Computed values

## rhombohedral Cd$_{4}$HgSe$_{2}$Te$_{3}$ (space group R3m, rhombohedral), uniaxial strain ε = +2.4% along [11$\bar{2}$0]
r2SCAN meta-GGA results
strain energy per atom: 2.198 meV atom⁻¹
longitudinal stress in uniaxial tension (+) or compression (−): 0.948 GPa

## trigonal BaZnO$_{2}$ (space group P3$_{1}$21, trigonal), uniaxial strain ε = +2% along [0001]
MACE-MPA-0 (machine-learned potential) results
strain energy per atom: 1.631 meV atom⁻¹
longitudinal stress in uniaxial tension (+) or compression (−): 1.475 GPa

## monoclinic Ag$_{2}$ZnSiSSe$_{3}$ (space group Cm, monoclinic), +2.4% biaxial strain parallel to (001), zero out-of-plane strain
r2SCAN meta-GGA results
strain energy per atom: 9.859 meV atom⁻¹
average of the two in-plane principal stresses (tension taken as positive): 2.772 GPa

## monoclinic SbAs$_{5}$S$_{3}$Se$_{6}$ (space group Cm, monoclinic), +3% uniaxial deformation along [100], cell otherwise fixed
rev-vdW-DF2 results
strain energy per atom: 5.957 meV atom⁻¹
longitudinal stress in uniaxial tension (+) or compression (−): 2.446 GPa

## orthorhombic Hg$_{2}$Cd$_{3}$Se$_{4}$Te (space group Imm2, orthorhombic), +2% biaxial strain parallel to (100), zero out-of-plane strain
SOGGA11 results
strain energy per atom: 5.017 meV atom⁻¹
average of the two in-plane principal stresses (tension taken as positive): 1.459 GPa

## cubic CoO (space group Fm$\bar{3}$m, cubic), +1.6% biaxial strain parallel to (110), zero out-of-plane strain
PET-OMat-S (machine-learned potential) results
remark: not the ground state
strain energy per atom: 5.560 meV atom⁻¹
average of the two in-plane principal stresses (tension taken as positive): 5.392 GPa

## tetragonal Ba$_{3}$Bi$_{2}$O$_{7}$ (space group I4/mmm, tetragonal), +2% (001) biaxial strain
MACE-MPA-0 (machine-learned potential) results
strain energy per atom: 7.868 meV atom⁻¹
average of the two in-plane principal stresses (tension taken as positive): 3.318 GPa

## rhombohedral InAl$_{3}$BAs$_{5}$ (space group R3m, rhombohedral), shear strain of +1.5% between the [11$\bar{2}$0] and [1$\bar{1}$00] directions
GFN1-xTB (tight binding) results
strain energy per atom: 0.235 meV atom⁻¹
σ$_{shear}$: 0.285 GPa

## orthorhombic Ti$_{2}$Ta$_{2}$CoAl$_{7}$ (space group Imm2, orthorhombic), -1.5% (001) biaxial strain
PET-OMat-S (machine-learned potential) results
strain energy per atom: 4.814 meV atom⁻¹
average of the two in-plane principal stresses (tension taken as positive): -3.411 GPa

## tetragonal NpCuPO (space group P4/nmm, tetragonal), uniaxial strain ε = +0.8% along [001]
PET-OMat-S (machine-learned potential) results
strain energy per atom: 0.312 meV atom⁻¹
longitudinal stress in uniaxial tension (+) or compression (−): 0.900 GPa

## monoclinic TiWAl$_{6}$ (space group C2/m, monoclinic), uniaxial strain ε = -0.5% along [100]
EAM (force field) results
remark: doubtful: it relaxed to a cell whose proportions differ from the given one's by over 8%
strain energy per atom: 0.079 meV atom⁻¹
longitudinal stress in uniaxial tension (+) or compression (−): -0.317 GPa

## triclinic C$_{5}$H$_{6}$N$_{2}$O$_{4}$ (space group P$\bar{1}$, triclinic), +3% biaxial strain parallel to (010), zero out-of-plane strain
rVV10 results
strain energy per atom: 1.547 meV atom⁻¹
average of the two in-plane principal stresses (tension taken as positive): 0.781 GPa

## orthorhombic CuSn$_{2}$Te$_{3}$ (space group Immm, orthorhombic), +3.6% uniaxial deformation along [100], cell otherwise fixed
PET-OMAD-S (machine-learned potential) results
strain energy per atom: 8.362 meV atom⁻¹
longitudinal stress in uniaxial tension (+) or compression (−): 2.676 GPa

## tetragonal Al$_{3}$Mo$_{2}$Cu (space group P4/mmm, tetragonal), -2% (001) biaxial strain
DFT (PBEsol) results
remark: doubtful
strain energy per atom: 8.724 meV atom⁻¹

## tetragonal Cs$_{2}$CuBrCl$_{6}$ (space group I4/mmm, tetragonal), shear strain of +1.5% between the [001] and [100] directions
PET-OMAD-S (machine-learned potential) results
strain energy per atom: 0.066 meV atom⁻¹
σ$_{shear}$: 0.050 GPa

## ZnAl2SnN4 (space group Pm), -1% biaxial strain in the (001) plane
PET-MAD-S 1.6 (machine-learned potential) results
strain energy per atom: 2.662 meV atom⁻¹
average of the two in-plane principal stresses (tension taken as positive): -3.611 GPa

## monoclinic K$_{2}$Ti$_{4}$O$_{9}$ (space group C2/m, monoclinic), uniaxial strain ε = -2.4% along [010]
SevenNet-l3i5 (machine-learned potential) results
strain energy per atom: 3.899 meV atom⁻¹
longitudinal stress in uniaxial tension (+) or compression (−): -3.740 GPa

## cubic Mg$_{7}$CdSi$_{4}$ (space group P$\bar{4}$3m, cubic), shear strain of +1.5% between the [110] and [001] directions
DFT (PBEsol) results
strain energy per atom: 0.585 meV atom⁻¹
σ$_{shear}$: 0.616 GPa

## HfZrTi$_{2}$Se$_{8}$, 2D sheet, in-plane uniaxial ε = -0.5%, ⊥ shortest lattice translation
r2SCAN meta-GGA results
strain energy per atom: 0.267 meV atom⁻¹
uniaxial stress (tension positive): -0.365 N/m

## LiScTaCoCu2Al3 (space group Pm), +1.6% biaxial strain in the (001) plane
PET-MAD-S 1.6 (machine-learned potential) results
strain energy per atom: 3.712 meV atom⁻¹
average of the two in-plane principal stresses (tension taken as positive): 2.395 GPa

## hexagonal ZrTe (space group P$\bar{6}$m2, hexagonal), uniaxial strain ε = +2.4% along [11$\bar{2}$0]
PET-OMAD-S (machine-learned potential) results
strain energy per atom: 4.338 meV atom⁻¹
longitudinal stress in uniaxial tension (+) or compression (−): 2.429 GPa

## monoclinic SiH$_{3}$F (space group P2$_{1}$/c, monoclinic), shear strain of +0.75% between the [001] and [010] directions
r2SCAN+D3(BJ) results
strain energy per atom: 0.008 meV atom⁻¹
σ$_{shear}$: 0.027 GPa

## Mg4Sc6HfZr (space group I4/mmm), -2% biaxial strain in the (001) plane
HISS results
remark: doubtful
strain energy per atom: 3.344 meV atom⁻¹

## monoclinic Nb$_{3}$VSe$_{10}$ (space group Pm, monoclinic), +1% (001) biaxial strain
r2SCAN+D3(BJ) results
strain energy per atom: 1.484 meV atom⁻¹
average of the two in-plane principal stresses (tension taken as positive): 0.953 GPa